| formula | symmetry | functional | result |
|---|---|---|---|
| AuSe3 | Pnma | r²SCAN+rVV10 | principal EFG component V_zz at the Au site 27.7 ×10²¹ V/m²; asymmetry parameter η of the Au EFG tensor 0.24; Au quadrupolar coupling constant C_Q (absolute value) 367 MHz; highest Au NQR frequency 185 MHz |
| Y4NiBi | P21/m | r2SCAN | principal EFG component V_zz at the Ni site 7.31 ×10²¹ V/m²; asymmetry parameter η of the Ni EFG tensor 0.82; Ni quadrupolar coupling constant C_Q (absolute value) 28.6 MHz; highest Ni NQR frequency 15.8 MHz; principal EFG component V_zz at the Bi site -21.6 ×10²¹ V/m²; asymmetry parameter η of the Bi EFG tensor 0.24 |
| BiPt2Y2 | P4/mbm | r2SCAN | principal EFG component V_zz at the Pt site 23.5 ×10²¹ V/m²; asymmetry parameter η of the Pt EFG tensor 0.77 |
| NiIr4 | R-3m | r2SCAN | principal EFG component V_zz at the Ni site 0.50 ×10²¹ V/m²; Ni quadrupolar coupling constant C_Q (absolute value) 1.97 MHz; highest Ni NQR frequency 0.985 MHz |
| AuCa6N3Br2 | P-3m1 | r2SCAN | principal EFG component V_zz at the Au site 13.8 ×10²¹ V/m²; asymmetry parameter η of the Au EFG tensor 0.00; Au quadrupolar coupling constant C_Q (absolute value) 183 MHz; highest Au NQR frequency 91.5 MHz |
| SnAuNd | P63mc | r2SCAN | principal EFG component V_zz at the Au site 8.42 ×10²¹ V/m²; asymmetry parameter η of the Au EFG tensor 0.00; Au quadrupolar coupling constant C_Q (absolute value) 111 MHz; highest Au NQR frequency 55.7 MHz |
| PtIr2B2 | I4/mmm | r2SCAN | principal EFG component V_zz at the Ir site 3.35 ×10²¹ V/m²; asymmetry parameter η of the Ir EFG tensor 0.00; Ir quadrupolar coupling constant C_Q (absolute value) 66.1 MHz; highest Ir NQR frequency 33.0 MHz; principal EFG component V_zz at the Pt site 3.23 ×10²¹ V/m²; asymmetry parameter η of the Pt EFG tensor 0.00 |
| NaAc2OsO6 | P21/c | r2SCAN | principal EFG component V_zz at the Os site 2.09 ×10²¹ V/m²; asymmetry parameter η of the Os EFG tensor 0.68; Os quadrupolar coupling constant C_Q (absolute value) 43.5 MHz; highest Os NQR frequency 23.4 MHz |